Simulation summary

AlW on an amorphous HfO2 substrate was studied in r2SCAN with HSE06 band edges (remark: a learned potential made the glass; doubtful), where its hole injection barrier equals 4.21 eV.

Within r2SCAN+rVV10, BL MgBr2 is found to have a separation energy per unit area of 0.176 J/m², a shear stiffness Ks of 9.08 GPa/nm and a vertical separation Δz from the lower layer's top atom to the upper layer's bottom atom of 3.28 Å.

Within r²SCAN, PtSi/BeTe(110) is found to have an interface energy E_int of 1.09 J/m².

the FeCo(110)/SrHfO3(001) interface was studied in r2SCAN+rVV10 with HSE06 band edges (remark: this method failed a lab check: a barrier's change between two metals on one substrate), where its electron injection barrier equals 1.38 eV and its hole injection barrier equals 4.36 eV.

Within r2SCAN+rVV10, rhombohedral Al2O3(0001) covered by Rh(111), fit 3 (remark: this method failed a lab check: work of separation) is found to have a work of separation per unit area of 1.36 J/m².

Within HSE06 with spin–orbit coupling, the AlxGa1−xN (x = 0.6875)/GaN interface on In0.0625Al0.9375N(0001) (remark: this method failed a lab check: barrier for holes) is found to have a barrier height for holes going from Al0.6875Ga0.3125N to GaN of -0.600 eV.

a LaOCl(001)/PbZrO3(001) junction was studied in r2SCAN+rVV10 with HSE06 band edges, where its barrier height for holes going from LaOCl to PbZrO3 equals -2.53 eV and its barrier height for electrons going from PbZrO3 to LaOCl equals -0.466 eV.

Si0.375Ge0.625/Si0.125Ge0.875 on Si0.25Ge0.75(001) was studied in HSE06 with spin–orbit coupling, where its barrier height for electrons going from Si0.375Ge0.625 to Si0.125Ge0.875 equals 0.196 eV, its barrier height for holes going from Si0.375Ge0.625 to Si0.125Ge0.875 equals -0.209 eV, its theoretical band gap Eg of Si0.375Ge0.625 equals 0.869 eV and its theoretical band gap Eg of Si0.125Ge0.875 equals 0.856 eV.

Zn3Mo2O9(001) covered by Ag3PSe4(010) was studied in r2SCAN+rVV10, where its work of separation per unit area equals 0.405 J/m², its shortest nearest-neighbour distance across the interface equals 2.70 Å and its dipole potential step across the interface equals 0.317 eV.

Within r²SCAN, the (10-10) NaCuSi3S7 surface (P3_1, No. 144) (remark: may be polar) is found to have a surface energy per unit area of 0.4 J/m².

Within HSE06 with spin–orbit coupling, the InxGa1−xAs (x = 0.5)/In0.25Al0.1875Ga0.5625As0.75Sb0.25 interface on InP(001) is found to have a barrier height for electrons going from In0.5Ga0.5As to In0.25Al0.1875Ga0.5625As0.75Sb0.25 of 0.342 eV, a barrier height for holes going from In0.5Ga0.5As to In0.25Al0.1875Ga0.5625As0.75Sb0.25 of -0.151 eV, a theoretical band gap Eg of In0.5Ga0.5As of 0.652 eV and a theoretical band gap Eg of In0.25Al0.1875Ga0.5625As0.75Sb0.25 of 0.843 eV.

Within HSE06 with spin-orbit coupling where it matters, at 300 K, TeO3 (P4_2/mnm, No. 136) is found to have a m*_DOS,e (HSE06) of 0.36 m₀.

the TiSi(210)/BeSiN2(010) interface was studied in r2SCAN+rVV10 with HSE06 band edges (remark: this method failed a lab check: a barrier's change between two metals on one substrate), where its electron injection barrier equals 3.45 eV and its hole injection barrier equals 3.05 eV.

a Si3Ge(112) [diamond structure (110)]/BiAlO3(11-20) junction was studied in r2SCAN+rVV10 with HSE06 band edges, where its barrier height for holes going from Si3Ge to BiAlO3 equals 3.07 eV and its barrier height for electrons going from BiAlO3 to Si3Ge equals 0.218 eV.

P42/mnm ZnF2(100) on Cmc21 K2S3(110) was studied in r2SCAN+rVV10, where its work of separation per unit area equals 0.552 J/m², its shortest nearest-neighbour distance across the interface equals 2.28 Å and its dipole potential step across the interface equals 2.06 eV.

Within r2SCAN+rVV10, tetragonal MoO2(001) covered by TiC(100) is found to have a work of separation per unit area of 1.90 J/m², a shortest nearest-neighbour distance across the interface of 1.95 Å and a Φ(TiC) − Φ(MoO2) of 0.221 eV.